[ωB97X-D3(BJ)] gaseous NiHBr⁻, doublet, anion of: bromohydridonickel: zero-point vibrational energy = 0.177 eV
[r²SCAN + a Boltzmann size-effect model] half-Heusler MgPdSb, averaged over orientations, single crystal with fully diffuse surfaces (remark: not checked against measurements; its bulk resistivity comes from a calculation that missed its lab check): resistivity at 295 K for a film thickness of 5 nm = 21.1 micro-ohm cm, resistivity at 295 K for a film thickness of 10 nm = 15.8 micro-ohm cm, resistivity at 295 K for a film thickness of 20 nm = 12.9 micro-ohm cm, resistivity at 295 K for a film thickness of 50 nm = 11.2 micro-ohm cm